crystal	case	theory	remark	result
clean Si(001)-2×1, strained by +3.0% in its plane	neutral C atom on Si's site, 2.51 nm² cell	HSE06-D3(BJ)//r2SCAN+rVV10	r2SCAN+rVV10 missed its lab check; a bare dimer is flat rather than buckled in some state; its electronic state is in doubt; on this stretched face a flat dimer may be lower	segregation energy from the ninth atomic layer to the sixth atomic layer (negative if favourable) -0.05 eV
hydrogen-passivated silicon (001) 2×1 surface at +3.0% strain parallel to the surface	neutral Bi atom on Si's site, 2.51 nm² cell	r2SCAN+rVV10	this method missed its lab check	segregation energy from the ninth atomic layer to the sixth atomic layer (negative if favourable) -0.02 eV; segregation energy from the ninth atomic layer to the top atomic layer, with that site's H gone to the gas as ½ H2 (negative if favourable) -1.38 eV
hydrogen-passivated silicon (001) 2×1 surface at −1.5% strain parallel to the surface	neutral Pb atom on Si's site, 2.29 nm² cell	r2SCAN+rVV10	this method missed its lab check	segregation energy from the ninth atomic layer to the sixth atomic layer (negative if favourable) -0.02 eV